DFT results

Nb2WAl (P4/mmm) | PET-OMAD-S (machine-learned potential) | average volume per atom: 16.6 Å³ per atom